Task: estimate the optB88-vdW result for rhombohedral AgLaTe2 (R-3m).
Answer: m_e* 0.62 m_0

Q: What does r2SCAN give for trigonal Mg2BeP2 (P3m1)?
A: The formation energy per atom is -0.60 eV per atom.

Q: What does r2SCAN+D3(BJ) give for rhombohedral HfSnPtSe6 (R3) (+2.4% biaxial strain in the (0001) plane, other dimensions held)?
A: The calculated energy band gap is 0.77 eV.

Task: estimate the LAK result for trigonal AlSiCN (P3m1) (at 8 GPa).
Answer: calculated lowest direct band-gap energy E_dir 5.553 eV